Relaxed structures from a DFT study of Be on Al's site at the threading screw (c-type) dislocation in AlN (P63mc)

They can include metastable forms and reference structures, such as a clean host or a free molecule. Learned potentials proposed many of the starting structures, and made any amorphous part.

The defect in the dipole's cell (Al335BeN336, net moment 1 μB), relaxed in r2SCAN:
672
Lattice="17.0646 -18.8737 2.4891 20.2065 18.8737 -2.4891 0 0 9.9566" pbc="T T T"
N 26.637 11.685 -1.414
N 17.342 11.716 -1.297
N 20.441 11.704 -1.183
N 23.542 11.696 -1.225
N 15.754 14.435 -1.243
Al 14.228 9.904 -1.014
N 18.867 14.425 -1.043
N 21.983 14.409 -1.018
Al 26.666 9.88 -0.878
Al 15.804 7.231 -0.825
Al 25.119 7.185 -0.77
Al 17.339 9.908 -0.753
Al 15.758 12.599 -0.79
Al 18.902 7.2 -0.654
Al 23.559 9.886 -0.691
Al 25.11 12.578 -0.666
N 20.408 17.113 -0.741
Al 17.356 4.508 -0.571
Al 23.58 4.486 -0.567
Al 22.013 7.189 -0.638
Al 20.449 9.893 -0.646
Al 18.881 12.597 -0.586
Al 21.996 12.586 -0.553
Al 20.463 4.499 -0.494
Al 17.296 15.289 -0.423
Al 20.426 15.28 -0.342
N 34.336 1.793 -0.187
N 4.904 4.506 -0.095
Al 26.493 -0.903 0.15
Al 1.782 0.883 0.127
Al 4.884 0.884 0.111
N 7.976 4.614 0.101
Be 29.072 -1.413 0.219
Al 14.129 -0.921 0.189
Al 35.935 0.878 0.2
N 9.33 2.072 0.174
Al 7.932 0.931 0.259
N 31.145 1.749 0.262
N 32.831 4.499 0.255
Al 32.799 0.853 0.397
N 9.599 7.209 0.399
Al 15.777 -3.577 0.482
Al 6.448 3.598 0.491
N 11.16 9.9 0.538
N 11.065 -4.495 0.602
N 11.159 4.504 0.587
N 29.757 -4.486 0.678
Al 11.065 1.501 0.668
N 29.724 4.5 0.661
Al 12.67 -3.523 0.82
Al 7.979 6.351 0.807
N 12.712 7.209 0.759
Al 26.6 -6.352 0.867
Al 28.043 -3.744 0.869
Al 9.447 3.771 0.884
N 28.19 7.19 0.862
N 14.258 9.916 0.888
N 12.878 1.961 1.034
Al 31.311 3.555 0.966
N 26.632 9.877 1.021
N 7.97 -4.483 1.064
N 28.232 1.724 1.067
N 26.643 4.474 1.073
N 14.289 4.557 1.09
N 15.821 7.22 1.076
N 25.093 7.18 1.129
N 17.356 9.921 1.147
N 15.788 12.646 1.106
Al 11.131 -6.28 1.18
N 9.549 -1.738 1.232
Al 11.121 6.306 1.164
N 18.906 7.191 1.247
N 23.542 9.894 1.21
N 25.084 12.597 1.237
Al 9.571 -8.987 1.319
Al 29.724 -6.275 1.273
N 17.357 4.478 1.33
N 23.562 4.465 1.336
Al 29.778 6.281 1.273
N 22.003 7.183 1.265
Al 12.675 9.004 1.318
N 20.449 9.901 1.255
N 18.893 12.62 1.311
N 21.989 12.605 1.347
N 4.886 -4.473 1.362
N 31.206 -1.698 1.394
N 20.458 4.473 1.409
Al 9.559 -3.619 1.52
N 6.412 -1.773 1.543
N 25.134 1.749 1.483
Al 28.235 3.575 1.49
Al 28.221 8.978 1.459
Al 14.216 11.703 1.493
N 17.319 15.33 1.465
Al 8.011 -6.3 1.556
N 29.78 -1.113 1.639
Al 29.769 0.83 1.588
N 15.784 1.751 1.564
N 18.902 1.768 1.643
N 22.021 1.763 1.631
Al 12.711 3.683 1.553
Al 14.241 6.348 1.572
Al 26.673 6.279 1.609
Al 15.786 9.015 1.629
N 20.427 15.308 1.555
Al 31.213 -3.581 1.718
N 3.324 -1.767 1.698
N 34.315 -1.732 1.737
Al 25.107 8.974 1.708
Al 26.648 11.65 1.668
Al 17.341 6.3 1.806
Al 23.565 6.281 1.832
Al 18.89 8.997 1.804
Al 22.001 8.986 1.831
Al 17.321 11.709 1.775
Al 15.717 14.427 1.812
Al 6.457 -3.609 1.928
N 20.455 -0.925 1.945
Al 15.784 3.609 1.903
Al 25.135 3.585 1.893
Al 20.452 6.292 1.896
Al 20.436 11.69 1.891
Al 23.548 11.681 1.851
N 17.321 -0.929 1.971
N 23.588 -0.934 1.954
N 26.721 -0.939 2.033
N 1.777 0.924 2.029
N 4.886 0.93 2.017
Al 22.016 3.594 2.049
Al 18.861 14.392 2.03
Al 3.34 -3.6 2.1
N 14.108 -0.974 2.109
N 7.937 0.944 2.125
Al 26.68 0.899 2.117
N 35.926 0.932 2.097
Al 18.899 3.6 2.052
Al 21.985 14.38 2.057
N 18.886 -3.61 2.236
N 22.008 -3.61 2.236
Al 7.866 -0.883 2.236
Al 10.658 -0.711 2.207
Al 14.152 0.947 2.175
Al 17.336 0.912 2.315
Al 20.462 0.909 2.331
Al 23.587 0.908 2.292
N 32.781 0.961 2.3
Al 20.409 17.073 2.328
N 18.855 -14.379 2.357
N 20.438 -6.292 2.42
N 15.762 -3.616 2.378
N 25.132 -3.61 2.355
Al 1.77 -0.909 2.416
Al 4.873 -0.911 2.358
Al 35.908 -0.906 2.449
N 10.97 1.004 2.43
N 6.466 3.623 2.397
N 15.731 -14.383 2.464
N 17.309 -11.69 2.53
N 20.421 -11.679 2.492
N 18.874 -8.988 2.518
N 21.984 -8.975 2.544
N 17.324 -6.298 2.483
N 23.557 -6.295 2.507
Al 32.735 -0.9 2.476
N 23.521 -11.645 2.605
N 15.766 -9 2.637
Al 18.894 -1.778 2.637
Al 22.023 -1.778 2.634
N 14.197 -11.679 2.713
N 25.105 -8.989 2.724
N 14.211 -6.335 2.689
N 12.64 -3.677 2.725
N 28.211 -3.648 2.727
Al 15.757 -1.765 2.714
Al 25.167 -1.769 2.714
Al 3.336 1.781 2.701
N 9.552 3.699 2.745
N 8.025 6.329 2.708
N 26.661 -6.307 2.767
Al 28.377 -1.79 2.848
Al 6.424 1.787 2.788
Al 17.307 -15.298 2.914
Al 20.412 -15.295 2.877
N 12.644 -8.988 2.892
Al 20.448 -4.471 2.884
Al 23.563 -4.468 2.949
Al 34.383 1.774 2.883
N 31.3 3.669 2.853
Al 18.872 -12.596 3.048
N 11.082 -11.678 3.007
Al 17.34 -4.475 2.952
Al 4.901 4.487 2.98
Al 14.203 -15.306 3.101
Al 21.968 -12.584 3.086
Al 17.333 -9.897 3.15
Al 20.429 -9.883 3.106
Al 18.889 -7.18 3.06
Al 21.988 -7.169 3.077
N 11.083 -6.297 3.082
Al 9.491 1.853 3.054
N 11.162 6.282 3.065
Al 15.769 -12.598 3.159
Al 23.518 -9.865 3.216
N 9.534 -8.987 3.218
Al 15.794 -7.201 3.191
N 29.781 -6.252 3.175
Al 14.248 -4.532 3.17
Al 26.64 -4.483 3.222
Al 7.974 4.526 3.231
N 29.743 6.299 3.173
N 12.715 8.977 3.219
Al 14.229 -9.889 3.335
Al 25.083 -7.184 3.255
Al 12.729 -1.952 3.307
Al 32.886 4.525 3.312
Al 12.67 -12.588 3.408
N 9.417 -3.723 3.389
N 29.701 1.087 3.443
Al 31.342 1.908 3.404
N 28.145 3.65 3.379
N 28.192 8.987 3.36
N 14.271 11.678 3.391
Al 26.637 -9.872 3.467
Al 12.681 -7.196 3.478
N 7.951 -6.328 3.456
N 12.68 3.532 3.452
N 14.256 6.278 3.467
N 26.631 6.294 3.511
Al 9.568 7.197 3.469
N 15.811 8.983 3.527
Al 11.123 -9.893 3.628
Al 28.192 -7.176 3.573
N 31.271 -3.429 3.609
N 25.086 8.982 3.61
Al 11.129 9.895 3.617
N 26.631 11.67 3.569
Al 11.1 -4.508 3.668
Al 11.078 4.5 3.683
Al 29.77 4.507 3.74
N 17.355 6.273 3.705
N 23.546 6.268 3.734
N 18.904 8.982 3.704
N 21.998 8.982 3.732
N 17.36 11.69 3.672
N 15.825 14.389 3.703
Al 9.565 -7.206 3.839
Al 29.709 -4.473 3.779
N 6.416 -3.576 3.838
N 10.958 -1.375 3.797
N 15.798 3.567 3.794
N 25.098 3.556 3.799
N 20.452 6.274 3.796
Al 12.667 7.194 3.847
N 20.449 11.695 3.793
N 23.543 11.696 3.753
N 22.002 3.568 3.948
Al 28.22 7.194 3.935
N 18.897 14.403 3.931
N 3.322 -3.571 4
N 26.628 0.846 3.986
N 18.901 3.574 3.951
Al 14.229 9.888 3.968
N 21.995 14.406 3.959
N 7.888 -0.869 4.082
N 14.148 0.87 4.09
Al 28.134 1.909 4.065
Al 14.211 4.493 4.144
Al 26.662 9.872 4.104
Al 7.959 -4.593 4.179
Al 9.279 -2.052 4.212
N 17.331 0.879 4.208
N 20.456 0.88 4.229
N 23.568 0.874 4.189
Al 26.66 4.524 4.172
Al 15.784 7.195 4.153
Al 25.109 7.192 4.209
Al 17.34 9.887 4.223
Al 15.787 12.574 4.176
N 20.444 17.109 4.231
N 1.761 -0.88 4.315
N 4.859 -0.878 4.258
N 35.9 -0.874 4.343
Al 12.499 1.778 4.256
Al 18.894 7.189 4.322
Al 22.007 7.186 4.341
Al 20.448 9.886 4.331
Al 23.556 9.888 4.287
Al 25.112 12.58 4.312
Al 4.888 -4.503 4.439
N 32.69 -0.853 4.355
Al 17.33 4.495 4.405
Al 23.571 4.485 4.413
Al 18.891 12.581 4.389
Al 22 12.584 4.424
N 18.921 -1.807 4.536
N 22.053 -1.806 4.533
Al 20.454 4.493 4.484
Al 17.339 15.261 4.541
N 15.823 -1.821 4.609
N 25.239 -1.807 4.611
N 3.354 1.806 4.603
Al 15.732 1.805 4.585
Al 25.15 1.785 4.594
Al 20.444 15.275 4.631
Al 6.417 -1.808 4.679
Al 31.016 -1.742 4.693
N 6.498 1.808 4.689
Al 18.891 1.805 4.711
Al 22.021 1.799 4.707
N 17.303 -15.265 4.814
N 20.417 -15.263 4.778
N 20.466 -4.492 4.786
Al 3.323 -1.807 4.78
N 28.595 -1.832 4.751
Al 34.31 -1.791 4.777
N 34.385 1.812 4.785
N 18.874 -12.579 4.949
N 17.347 -4.503 4.852
N 23.604 -4.49 4.856
N 9.68 1.857 4.912
N 4.926 4.496 4.883
N 14.191 -15.263 4.998
N 21.984 -12.569 4.988
N 20.439 -9.881 5.007
N 18.894 -7.191 4.961
N 22.01 -7.18 4.979
Al 17.372 -0.882 5.041
Al 20.483 -0.884 5.016
Al 23.63 -0.885 5.013
Al 26.901 -0.932 5.017
N 15.758 -12.578 5.06
N 17.331 -9.896 5.05
N 23.549 -9.87 5.115
N 15.793 -7.225 5.091
N 14.274 -4.609 5.067
N 26.744 -4.494 5.115
N 12.921 -2.067 5.138
Al 1.794 0.884 5.106
Al 4.917 0.881 5.099
N 8.05 4.515 5.122
Al 17.291 -17.094 5.228
N 14.211 -9.879 5.235
N 25.129 -7.192 5.152
Al 14.322 -0.927 5.214
Al 8.113 0.925 5.19
Al 35.954 0.883 5.179
N 31.428 2.028 5.248
N 32.875 4.58 5.213
N 12.653 -12.55 5.301
Al 18.911 -3.575 5.314
Al 22.026 -3.574 5.311
Al 18.866 -14.395 5.434
N 26.675 -9.884 5.366
N 12.652 -7.201 5.381
Al 15.806 -3.592 5.443
Al 32.864 0.908 5.4
N 9.611 7.193 5.367
Al 15.765 -14.394 5.543
N 11.093 -9.885 5.528
N 28.254 -7.197 5.471
Al 20.448 -6.271 5.498
Al 25.149 -3.569 5.451
Al 6.47 3.58 5.484
N 11.16 9.882 5.517
Al 17.33 -11.695 5.608
Al 20.425 -11.685 5.569
Al 18.887 -8.982 5.594
Al 21.983 -8.969 5.624
Al 17.349 -6.283 5.557
Al 23.555 -6.269 5.587
N 11.09 -4.495 5.567
Al 11.189 -1.493 5.644
N 11.18 4.501 5.577
N 29.736 4.522 5.649
Al 23.514 -11.666 5.691
Al 15.797 -9 5.717
N 9.537 -7.196 5.74
N 29.867 -4.509 5.668
N 12.709 7.193 5.745
Al 14.233 -11.676 5.787
Al 25.088 -8.979 5.8
Al 14.273 -6.343 5.782
Al 26.66 -6.28 5.83
Al 28.268 -3.532 5.798
Al 29.82 1.256 5.785
Al 9.577 3.531 5.804
Al 8.017 6.295 5.778
N 28.187 7.21 5.836
Al 12.806 -3.764 5.853
N 28.088 1.897 5.92
N 14.263 9.892 5.868
Al 12.679 -8.991 5.969
N 9.374 -1.953 6.024
Al 31.39 3.713 5.994
N 14.277 4.491 6.027
N 15.816 7.196 6.049
N 26.641 9.902 6.003
Al 11.124 -11.678 6.089
Al 11.13 -6.296 6.145
N 7.96 -4.547 6.084
N 26.633 4.52 6.074
N 25.09 7.199 6.109
N 17.366 9.893 6.124
N 15.831 12.575 6.079
N 12.698 1.747 6.19
Al 11.117 6.286 6.155
Al 29.775 6.309 6.247
N 18.909 7.185 6.225
N 22.005 7.183 6.243
N 20.455 9.896 6.233
N 23.546 9.902 6.188
N 25.096 12.609 6.212
Al 9.573 -8.992 6.294
Al 29.746 -6.28 6.269
N 4.889 -4.468 6.34
N 17.357 4.48 6.308
N 23.563 4.465 6.314
Al 12.677 8.989 6.298
N 18.908 12.602 6.292
N 21.999 12.605 6.325
N 20.461 4.474 6.386
Al 28.225 8.995 6.439
N 17.361 15.296 6.446
Al 9.54 -3.674 6.54
N 31.399 -1.79 6.532
N 25.146 1.733 6.496
N 15.832 1.778 6.489
Al 12.689 3.626 6.484
Al 28.215 3.627 6.51
Al 14.236 6.304 6.527
Al 14.231 11.679 6.464
N 20.449 15.304 6.532
Al 8.007 -6.34 6.557
N 6.466 -1.745 6.575
N 18.916 1.771 6.613
N 22.026 1.764 6.609
Al 26.667 6.31 6.598
Al 15.787 8.995 6.602
Al 26.671 11.685 6.646
Al 31.331 -3.637 6.719
N 3.348 -1.764 6.682
N 34.433 -1.77 6.673
Al 25.112 8.992 6.689
Al 17.343 6.298 6.784
Al 23.568 6.284 6.809
Al 18.898 8.987 6.783
Al 22.007 8.986 6.809
Al 17.344 11.673 6.756
Al 23.56 11.688 6.829
Al 15.803 14.323 6.809
Al 6.465 -3.604 6.907
N 26.83 -1.043 6.947
N 17.364 -0.928 6.947
N 20.473 -0.925 6.918
N 23.601 -0.938 6.911
Al 15.79 3.613 6.88
Al 25.138 3.585 6.872
Al 20.456 6.291 6.873
Al 20.45 11.684 6.87
N 1.797 0.924 7.007
N 4.927 0.932 6.995
Al 18.904 3.602 7.026
Al 22.019 3.594 7.026
Al 18.893 14.375 7.01
Al 22.004 14.38 7.036
N 17.292 -17.068 7.129
Al 3.351 -3.598 7.082
N 14.317 -0.937 7.079
Al 26.745 0.882 7.061
N 35.949 0.924 7.082
N 8.138 0.977 7.111
N 18.901 -3.611 7.215
N 22.019 -3.615 7.212
Al 8.102 -0.944 7.176
Al 11.577 0.735 7.167
Al 14.376 0.89 7.188
N 18.866 -14.38 7.335
N 15.785 -3.618 7.35
N 25.141 -3.633 7.348
Al 4.916 -0.908 7.339
Al 30.198 -0.609 7.268
Al 17.371 0.913 7.287
Al 20.471 0.91 7.306
Al 23.588 0.903 7.264
N 32.845 0.906 7.287
Al 20.443 17.066 7.314
N 15.749 -14.371 7.444
N 20.445 -6.297 7.398
N 11.29 -0.982 7.394
Al 1.797 -0.909 7.394
Al 32.947 -0.946 7.413
Al 35.968 -0.915 7.427
N 6.486 3.618 7.381
N 17.318 -11.686 7.509
N 20.431 -11.685 7.471
N 18.88 -8.99 7.496
N 21.991 -8.987 7.523
N 17.333 -6.3 7.458
N 23.56 -6.304 7.486
N 23.543 -11.679 7.588
N 15.774 -8.992 7.617
Al 18.915 -1.779 7.618
Al 22.026 -1.781 7.604
Al 25.14 -1.779 7.649
N 14.214 -11.653 7.688
N 25.106 -9.007 7.696
N 26.665 -6.353 7.716
N 14.227 -6.32 7.682
N 12.698 -3.689 7.713
N 28.247 -3.735 7.678
Al 15.828 -1.782 7.734
N 29.767 1.113 7.744
Al 3.359 1.781 7.675
Al 6.493 1.768 7.724
N 9.606 3.683 7.71
N 8.036 6.336 7.671
Al 17.317 -15.295 7.892
Al 20.425 -15.297 7.854
N 12.647 -8.977 7.87
Al 17.352 -4.481 7.927
Al 20.455 -4.476 7.863
Al 23.558 -4.48 7.937
Al 34.403 1.772 7.868
N 31.329 3.66 7.884
Al 18.878 -12.597 8.027
N 11.089 -11.659 7.991
Al 18.894 -7.183 8.039
N 11.088 -6.271 8.047
Al 12.76 -1.842 8.015
Al 4.91 4.478 7.961
Al 14.214 -15.283 8.066
Al 15.776 -12.589 8.136
Al 21.978 -12.596 8.067
Al 17.338 -9.894 8.13
Al 20.433 -9.889 8.085
Al 21.99 -7.179 8.057
N 11.165 6.302 8.057
N 29.74 6.291 8.146
Al 23.527 -9.888 8.191
N 9.537 -8.966 8.196
Al 15.804 -7.196 8.178
Al 25.082 -7.206 8.225
N 29.785 -6.298 8.168
Al 26.639 -4.551 8.17
Al 14.276 -4.516 8.197
Al 28.073 -1.995 8.153
Al 8 4.537 8.16
N 12.716 8.99 8.197
Al 14.236 -9.873 8.315
Al 31.318 1.844 8.287
Al 9.516 1.958 8.296
Al 32.908 4.517 8.321
N 28.193 8.985 8.339
Al 12.694 -12.543 8.389
Al 26.637 -9.89 8.443
N 9.568 -3.52 8.44
N 28.194 3.549 8.412
N 12.828 3.73 8.354
N 14.295 6.335 8.427
N 14.258 11.697 8.363
Al 12.684 -7.184 8.452
N 7.992 -6.269 8.453
N 26.646 6.275 8.497
Al 9.568 7.198 8.452
N 15.817 9.009 8.503
Al 11.124 -9.876 8.609
Al 28.186 -7.198 8.557
N 31.406 -3.675 8.587
Al 11.147 4.512 8.643
N 25.092 8.981 8.588
Al 11.124 9.887 8.596
Al 11.173 -4.489 8.664
Al 29.745 -4.514 8.749
Al 29.784 4.501 8.728
N 17.365 6.287 8.687
N 23.551 6.269 8.71
N 18.903 8.994 8.685
N 21.998 8.986 8.711
Al 9.582 -7.184 8.83
N 6.447 -3.561 8.799
N 29.757 -1.369 8.784
N 11.284 1.385 8.769
N 15.827 3.582 8.79
N 25.105 3.555 8.767
N 20.456 6.279 8.774
Al 12.683 7.21 8.814
N 18.915 3.577 8.926
N 22.008 3.574 8.926
Al 28.226 7.19 8.92
N 3.344 -3.57 8.981
N 26.697 0.813 8.969
N 14.35 0.875 9.036
Al 8.039 -4.486 9.137
N 8.102 -0.865 9.093
Al 28.365 1.747 9.082
Al 26.687 4.483 9.139
Al 14.288 4.598 9.142
N 4.915 -0.876 9.233
N 17.377 0.881 9.188
N 20.465 0.882 9.206
N 23.567 0.877 9.16
Al 12.965 2.058 9.177
Al 9.755 -1.773 9.26
N 1.788 -0.882 9.295
N 32.864 -0.923 9.288
N 35.945 -0.886 9.33
Al 4.919 -4.491 9.415
Al 31.353 -1.96 9.429
N 18.875 -1.807 9.52
N 21.975 -1.812 9.505
N 25.008 -1.823 9.542
Al 25.173 1.791 9.532
Al 6.52 -1.801 9.595
N 15.739 -1.805 9.637
N 3.332 1.808 9.576
N 6.426 1.824 9.62
Al 15.827 1.812 9.623
Al 18.916 1.811 9.697
Al 22.027 1.808 9.683
N 17.31 -15.266 9.792
N 20.427 -15.264 9.754
N 17.315 -4.497 9.831
N 20.438 -4.497 9.764
N 23.549 -4.511 9.835
Al 3.362 -1.805 9.752
Al 34.396 -1.826 9.789
N 18.872 -12.579 9.928
N 18.878 -7.19 9.941
N 27.727 -2.166 9.928
N 12.556 -1.852 9.874
N 14.196 -15.268 9.968
N 15.757 -12.577 10.038
N 21.985 -12.578 9.967
N 17.321 -9.889 10.03
N 20.432 -9.885 9.986
N 21.991 -7.19 9.957
Al 17.324 -0.878 10.032
Al 20.434 -0.881 10
Al 23.506 -0.874 10.004
N 23.537 -9.885 10.089
N 15.766 -7.196 10.076
N 25.089 -7.24 10.125
N 26.602 -4.653 10.06
N 14.193 -4.511 10.089
Al 17.307 -17.093 10.207
N 14.205 -9.876 10.215
N 12.656 -12.558 10.29
N 26.668 -9.89 10.345
Al 18.886 -3.575 10.293
Al 21.991 -3.577 10.292
Al 18.871 -14.396 10.412
N 12.636 -7.192 10.351
Al 25.09 -3.589 10.405
Al 15.768 -14.395 10.518
Al 20.424 -11.688 10.547
N 11.09 -9.884 10.508
N 28.226 -7.21 10.459
Al 17.334 -6.276 10.54
Al 20.435 -6.273 10.476
Al 17.327 -11.692 10.586
Al 18.881 -8.981 10.574
Al 21.976 -8.976 10.599
Al 23.535 -6.284 10.561
Al 23.515 -11.674 10.662
Al 15.785 -8.985 10.696
N 9.539 -7.188 10.727
Al 14.234 -11.674 10.771
Al 25.071 -9.004 10.779
Al 14.231 -6.29 10.754
Al 12.675 -8.982 10.948
Al 11.122 -11.681 11.065
N 17.276 -17.07 12.108
